RPBE//r2SCAN+rVV10 predicts that the reaction O-H* + SiH3(NiPr2) → O-SiH3* + HNiPr2 (first ligand exchange) on 4H-SiC(0001):OH (one OH per top Si) (0.98 nm² cell) (remark: r2SCAN+rVV10 missed its lab check on barriers; a higher saddle may lie on the way; a lower path may exist; includes a rearrangement after desorption; on the hexagonally stacked one of this polytype's two terraces) has an overall barrier (largest rise from any state to a later one, desorption included) of 1.57 eV.
rev-vdW-DF2 predicts that near-surface N out-diffusion in W(110) (the most weakly bound atom of an adsorbed layer of 10.5 N atoms/nm² (6 per cell), with the others left on the surface, from its most stable site 2.15 to 4.3 Å deep to that up to 2.15 Å deep) (remark: not checked against measurements) has an overall barrier (without zero-point energy) of 1.24 eV, a zero-point correction to the barrier of -0.02 eV and a rate prefactor (300 °C) of 6.8e+12 s⁻¹.
RPBE on rescaled rev-vdW-DF2 geometries predicts that inward diffusion of B at the Si/Ti-terminated C54-TiSi2(131) surface (axes a < b < c, 1.4 B atoms/nm², from its most stable site on the surface to that up to 2.15 Å deep) (remark: not checked against measurements; a lower minimum on the outer side makes the barrier from there higher; the saddle leads to a state with a displaced host atom) has an overall barrier (without zero-point energy) of 0.42 eV.
r2SCAN+rVV10 on rescaled rev-vdW-DF2 geometries predicts that inward diffusion of Cl at the Si/Ti-terminated Ti5Si3(0001) surface (2.1 Cl atoms/nm², from its most stable site up to 2.15 Å deep to that 2.15 to 4.3 Å deep) (remark: not checked against measurements; the slab may have a lower magnetic state; run without spin, though it may be magnetic) has an overall barrier (without zero-point energy) of 3.21 eV.
HSE06-D3(BJ)//r2SCAN+rVV10 gives the reaction (O)2Zr(NEtMe)2* + H2O → (O)2Zr(NEtMe)(OH)* + HNEtMe (co-reactant's ligand exchange; following O-H* + Zr(NEtMe)4 → O-Zr(NEtMe)3* + HNEtMe and then O-H* + O-Zr(NEtMe)3* → (O)2Zr(NEtMe)2* + HNEtMe; the grafted Zr is bonded to four O of the surface) on hydroxylated monoclinic ZrO₂(-111) with 4.5×10¹⁴ cm⁻² bridging OH groups (1.33 nm² cell) (remark: r2SCAN+rVV10 missed its lab check on barriers; the path ends above the lowest product, and the step's own rise may be far lower; the reference surface relaxed to a lower form) an overall barrier (largest rise from any state to a later one, desorption included) of 2.28 eV.
RPBE on rescaled rev-vdW-DF2 geometries predicts that S diffusion into the Si-terminated TaSi₂(10-12) surface (1.0 S atoms/nm², from its most stable site on the surface to that up to 2.15 Å deep) (remark: not checked against measurements; a lower route may have been missed) has an overall barrier (without zero-point energy) of 6.00 eV.
rev-vdW-DF2//r2SCAN+rVV10 predicts that the etch step *PH2 + *PH → *P + PH3(g) (PH3 forming from PH2 and a neighbouring PH; once the site has reacted with 3 HF) on clean GaP(110) surface (1.25 nm² cell) (remark: not checked against measurements; a better way to the gas may need less; the initial surface may have a lower form) has an overall barrier (largest rise from any state to a later one, desorption included) of 1.64 eV.
ωB97M-V//r2SCAN+rVV10 predicts that the ligand transfer F* + Hacac → acac* + HF, which hands acac to a top Al atom (originally bonded to 3 N and 3 F) on AlN(0001) with three F for every four top Al atoms (1.33 nm² cell) (remark: r2SCAN+rVV10 missed its lab check on barriers; a bond has opened before the start, over an unknown barrier; other bonds change too; the barrier may be largely the molecule's release from another site; the polar slab has an unscreened field; the product has a lower form) has an overall barrier (largest rise from any state to a later one, desorption included) of 1.82 eV.
rev-vdW-DF2//r2SCAN+rVV10 gives the etch step *AsH2 + *AsH → *As + AsH3(g) (AsH3 forming from AsH2 and a neighbouring AsH; once the site has reacted with 3 HBr) on bare In0.5Ga0.5As(110) (1.46 nm² cell) (remark: not checked against measurements; a better way to the gas may need less; a higher saddle may lie on the way; the alloy is an ordered stand-in; the initial surface may have a lower form) an overall barrier (largest rise from any state to a later one, desorption included) of 1.63 eV.
rev-vdW-DF2 gives near-surface diffusion of atomic F into the Rh(100) slab (1.7 F atoms/nm², from its most stable site on the surface to that 2.15 to 4.3 Å deep) (remark: not checked against measurements; the saddle leads to a state with a displaced host atom) an overall barrier (without zero-point energy) of 5.43 eV, a zero-point correction to the barrier of 0.01 eV and a rate prefactor (300 °C) of 1e+12 s⁻¹.
HSE06-D3(BJ)//r2SCAN+rVV10 with a CCSD(T) cluster correction gives the reaction N-SiHCl2* + H → N-SiCl2* + H2 (hydrogen abstraction by a radical; following N-H* + SiHCl3 → N-SiHCl2* + HCl; the grafted Si is bonded to one NH of the surface) on (0001) face of β-Si₃N₄ bearing 6.0 NH₂ and 6.0 NH per 100 Å² (1.50 nm² cell) (remark: not checked against measurements; no saddle was found) an overall barrier (largest rise from any state to a later one, desorption included) of 0.05 eV.
ωB97M-V//r2SCAN+rVV10 predicts that the ligand transfer F* + Sn(acac)2 → acac* + SnF(acac), which hands acac to a top Al atom (originally bonded to 5 F) on 5-fold site of α-AlF₃(01-12) (1.92 nm² cell) (remark: r2SCAN+rVV10 missed its lab check on barriers; a higher saddle may lie on the way; a lower path may exist; a more strongly bound state lies off this path; the saddle covers only a later part of the step; the saddle may be that of another motion) has an overall barrier (largest rise from any state to a later one, desorption included) of 1.10 eV.
r2SCAN+rVV10 gives the ligand transfer F* + BCl3 → Cl* + BFCl2, which hands Cl to a top La atom (originally bonded to 9 F) on LaF3(0001) (1.33 nm² cell) (remark: this method missed its lab check on barriers; a more strongly bound state lies off this path) an overall barrier (largest rise from any state to a later one, desorption included) of 0.56 eV.
r2SCAN+rVV10 predicts that the reaction O-In(NMe2)2* + NH3 → O-In(NH2)(NMe2)* + HNMe2 (co-reactant's ligand exchange; following O-H* + In(NMe2)3 → O-In(NMe2)2* + HNMe2; the grafted In is bonded to one O and one OH of the surface) on α-cristobalite SiO2(101) with 4.9 single silanols per nm² (1.63 nm² cell) (remark: this method missed its lab check on barriers; a barrierless path may exist; a higher saddle may lie on the way; a lower path may exist; the path ends above the lowest product, and the step's own rise may be far lower; the saddle covers only a later part of the step; the starting surface has a lower form) has an overall barrier (largest rise from any state to a later one, desorption included) of 1.61 eV.
HSE06-D3(BJ)//r2SCAN+rVV10 with a ωB97M-V cluster correction gives the reaction Ge-H* + Ti(OiPr)4 → Ge-Ti(OiPr)3* + iPrOH (ligand exchange on a hydrogen-ended surface) on H-terminated Ge(100)-(2×1) with one H per dimer atom (1.28 nm² cell) (remark: not checked against measurements; the saddle may be that of another motion) an overall barrier (largest rise from any state to a later one, desorption included) of 0.93 eV.
BEEF-vdW on rescaled rev-vdW-DF2 geometries gives H diffusion into the Si-terminated ZrSi₂(021) surface (axes c < a < b, 1.6 H atoms/nm², from its most stable site on the surface to that up to 2.58 Å deep) (remark: not checked against measurements) an overall barrier (without zero-point energy) of 0.95 eV.